At the DFT-PBEsol level, Ni6GeSi2 in P-62m shows an atomic volume of 11.0 Å^3/atom.
According to PET-OMAD-S (machine-learned potential), rock-salt CsF in Fm3̄m (uniaxial strain ε = +1.6% along [001]) has an energy relative to the unstrained structure of 0.787 meV/atom and a uniaxial stress (tension positive) of 0.583 GPa.
According to DFT-PBEsol, orthorhombic CuBSSe in I2₁2₁2₁ has a K0 of 114 GPa.
At the PET-OMat-S (machine-learned potential) level, NbMoPt6 in P-6m2 shows a transverse wave speed cT in a polycrystalline solid of 2.256 km s⁻¹ and a ΘD (elastic) of 300.7 K.
At the DFT (r2SCAN) level, tetragonal RhPtMo₂ in P4/mmm (remark: doubtful) shows an electron-phonon resistivity at 300 K of 16.0 μΩ-cm.
According to SevenNet-l3i5+D3(BJ) (machine-learned potential), tetragonal In₄NP₃ in P4̄m2 has an atomic volume of 22.4 Å^3/atom.
At the DFT (r2SCAN) level, tetragonal SnCuP₂ in I4̄2d shows an atomic volume of 21.1 Å^3/atom.
According to PET-OMat-S (machine-learned potential), cubic AlRh₂Li in Fm3̄m has an E_f of -0.67 eV/atom.
According to SevenNet-0 (machine-learned potential), tetragonal CoHf₄ in I4/m (under 6 GPa) has a lowest zone-center optical phonon frequency (negative if imaginary) of 37.01 cm-1.
According to r²SCAN+D3(BJ), Ca2OsO6 in P-3 has an electron band mass of 1.16 mₑ.
According to DFT (r2SCAN), monoclinic AgSeO₃ in P2₁/m has an E_f of -0.45 eV/atom.
According to mTASK, rhombohedral ordered AlP₀.₂₅As₀.₅Sb₀.₂₅ in R3m (under 3 GPa) has a theoretical energy gap of 1.27 eV.
According to RS-DDH, rhombohedral ordered ZnS₀.₅Se₀.₅ in R3m has a theoretical minimum vertical band gap of 2.631 eV.
According to hybrid DFT (HSE06), orthorhombic ordered Zn₀.₂₅Hg₀.₇₅Se₀.₅Te₀.₅ in Cmm2 (fixed CdHg₃Se₂Te₂ cell) has a theoretical minimum vertical band gap of 0.237 eV.
According to DFT (r2SCAN), L12 TiCo3 in Pm-3m (+1.5% biaxial strain in the (001) plane) (remark: doubtful) has an average DOS within approximately ±0.2 eV of the Fermi level of 0.785 states/eV per atom, a mean magnitude of the group velocity on the Fermi surface of 2.855 10⁵ m/s, a spin polarization around the Fermi energy of -92.18 %, a maximum local spin moment of 1.454 μ_B, an energy relative to the unstrained structure of 1.183 meV/atom and an average in-plane stress (tensile positive) of 1.098 GPa.
According to DFT (r2SCAN), trigonal SrLi₂S₂ in P3̄m1 has an electron band mass of 0.65 mₑ.
According to r²SCAN+rVV10+SOC, HfZr3P4 in Pm-3m has an atomic volume of 18.2 Å^3/atom.
At the MEAM (force field) level, monoclinic Ni₃Fe₂Mn in P2/m shows a lowest zone-center optical phonon frequency (negative if imaginary) of 59.84 cm-1.
At the PET-OMat-S (machine-learned potential) level, cubic ordered Ge₀.₅Si₂.₅N₄ in F4̄3m (uniaxial strain ε = -0.8% along [111]) shows a direction-averaged lattice contribution to the thermal conductivity at 300 K of 69.09 W/(m K), a lattice thermal conductivity perpendicular to the c axis at 300 K of 69.01 W/(m K), a lattice thermal conductivity κL along c at 300 K of 69.24 W/(m K) and a Tr(κL)/3 at 300 K with zero isotopic mass variance of 73.94 W/(m K).
At the DFT-PBEsol level, ReO3-type HfCaF₆ shows a total (electronic + ionic) dielectric constant of 5.5.
According to DFT-PBEsol, TaSi2C3 in Imm2 has a K0 of 210 GPa.
At the DFT-PBEsol level, orthorhombic RuTi₃ in Immm shows an average DOS within approximately ±0.2 eV of the Fermi level of 1.099 states/eV per atom, a mean magnitude of the group velocity on the Fermi surface of 2.734 10⁵ m/s, a GH of 77.91 GPa, a Hill Young's modulus EH of 200.8 GPa, a Poisson's ratio (Voigt–Reuss–Hill average) of 0.289 and an aggregate compressional wave velocity VP of 6.268 km s⁻¹.
At the DFT-PBEsol level, rhombohedral ordered Sn₀.₂₅Ge₀.₇₅S₀.₅Se₀.₅ in R3m shows an E_f of -0.31 eV/atom.
According to GFN1-xTB (tight binding), trigonal Ga₅InP₅Sb in P3m1 (remark: without LO-TO splitting) has a highest-frequency Γ mode without LO–TO splitting of 365 cm-1.
At the hybrid DFT (HSE06) level, rhombohedral IrFrF₆ in R3̄ shows an E_f of -2.03 eV/atom.
At the hybrid DFT (HSE06) level, MgZnCd5Te7 in Cm (at 2 GPa) shows a maximum distance from Cd to its first-shell neighbors of 2.802 Å and a ΔV/V0 of -4.417 %.
At the mBEEF level, tetragonal Zn₄HfY in P4/mmm shows an average DOS within approximately ±0.2 eV of the Fermi level of 0.547 states/eV per atom.
According to DFT-PBEsol, rhombohedral YNa₂AgCl₆ in R3 has a GH of 7.38 GPa, a Hill Young's modulus EH of 20.38 GPa, a c11 of 39.96 GPa, a c12 of 25.34 GPa and a c13 of 22.61 GPa.
According to DFT (r2SCAN), tetragonal ordered Sc₀.₅Al₀.₅N in P4̄m2 ((001) biaxial strain, ε = +1%) has an atomic volume of 12.5 Å^3/atom.
At the MGGAC level, KNa2PO3S in Cm (remark: doubtful) shows a directionally averaged hole effective mass (harmonic mean) of 3.951 mₑ.
At the PET-MAD-S 1.6 (machine-learned potential) level, LuRh3B2 in P6/mmm shows a lowest zone-center optical phonon frequency (negative if imaginary) of 69.78 cm-1.
According to DFT-PBEsol, rhombohedral SnNi₂Sb in R3̄m has an average DOS within approximately ±0.2 eV of the Fermi level of 0.632 states/eV per atom and a mean magnitude of the group velocity on the Fermi surface of 7.274 10⁵ m/s.